DFT results

Task: estimate the DFT-PBEsol result for the (11-20) surface of Hg2STe in R3m (6.6 Å film).
Answer: ionization energy 5.2 eV

Task: estimate the DFT (LDA) result for In<sub>2</sub>SbAs in P-4m2.
Answer: highest zone-center phonon frequency of the computed cell 205.0 cm^-1 and E<sub>mix</sub> (ref. InAs and InSb, both F-43m) 21.30 meV per atom

Q: What does DFT-PBEsol give for a Sn-for-In substitution (Sn_In) in rhombohedral InGaAl2O6 in R3 (on 1 of 4 sublattice sites)?
A: The unit-cell edge length a is 5.053 Å, the c-axis lattice parameter is 13.44 Å, the average distance from the impurity site to the 6 nearest atoms is 2.201 Å and the per-atom volume change ΔV/V<sub>0</sub> is 0.846 %.

Q: What does DFT-r2SCAN give for Os-site Ta in marcasite-type OsSb<sub>2</sub> (on 1 of 8 sublattice sites)?
A: The unit-cell edge length a is 6.014 Å, the b is 6.796 Å, the c-axis lattice parameter is 3.244 Å, the average distance from the impurity site to the 6 nearest atoms is 2.756 Å and the per-atom volume change ΔV/V<sub>0</sub> is 1.956 %.